Simulation summary

| Formula | Space group | Functional | Result |
|---|---|---|---|
| Ag2BaP2 | I4/mmm, No. 139 | PET-OMat-S (machine-learned potential) | G_Hill 27.54 GPa; Hill-averaged Young's modulus 71.93 GPa; elastic stiffness c11 103.0 GPa; elastic stiffness c12 36.05 GPa; elastic stiffness c13 43.55 GPa; elastic stiffness c33 103.8 GPa |
| RhZn7 | Fm-3m, No. 225 | r²SCAN | G_Hill 40.51 GPa; Hill-averaged Young's modulus 109.5 GPa; elastic stiffness c11 148.2 GPa; elastic stiffness c12 109.6 GPa; elastic stiffness c44 66.17 GPa; VRH Poisson's ratio 0.351 |
| Ba4Sr3MgSn4 | Pm | PET-OMat-S (machine-learned potential) | G_Hill 15.49 GPa; Hill-averaged Young's modulus 38.15 GPa; VRH Poisson's ratio 0.231; aggregate compressional wave velocity VP 3.117 km s⁻¹; transverse elastic wave velocity in the polycrystal 1.843 km s⁻¹; θD from the mean sound velocity 178.1 K |
| BiO8SbSrZr | Cm, No. 8 | SevenNet-0 (machine-learned potential) | G_Hill 52.39 GPa; Hill-averaged Young's modulus 137.3 GPa; VRH Poisson's ratio 0.311; aggregate compressional wave velocity VP 5.601 km s⁻¹; transverse elastic wave velocity in the polycrystal 2.936 km s⁻¹; θD from the mean sound velocity 400.8 K |
| Al3Ga5SSe7 | P3m1, No. 156 | PET-OMat-S+D3(BJ) (machine-learned potential) | G_Hill 19.11 GPa; Hill-averaged Young's modulus 47.48 GPa; elastic stiffness c11 96.06 GPa; elastic stiffness c12 25.09 GPa; elastic stiffness c13 8.43 GPa; elastic stiffness c33 36.73 GPa |
| zirconium(IV) selenide | R-3m, No. 166 | r2SCAN+D3(BJ) | G_Hill 16.85 GPa; Hill-averaged Young's modulus 43.23 GPa; elastic stiffness c11 115.0 GPa; elastic stiffness c12 24.39 GPa; elastic stiffness c13 9.42 GPa |
| BiPd3 | I4/mmm, No. 139 | PET-OMat-S (machine-learned potential) | G_Hill 24.24 GPa; Hill-averaged Young's modulus 68.15 GPa; elastic stiffness c11 142.9 GPa; elastic stiffness c12 110.5 GPa; elastic stiffness c13 109.1 GPa; elastic stiffness c33 143.3 GPa |
| CdO6PbTe | P312, No. 149 | PET-OMat-S (machine-learned potential) | G_Hill 44.54 GPa; Hill-averaged Young's modulus 115.5 GPa; elastic stiffness c11 178.0 GPa; elastic stiffness c12 81.29 GPa; elastic stiffness c13 59.66 GPa; elastic stiffness c33 118.3 GPa |